Calculated properties

We ran GLLB-SC on PbSnSSe [Pm] (-3% biaxial strain in the (001) plane) and found that its hole effective mass m_h* harmonically averaged over directions is 0.545 mₑ.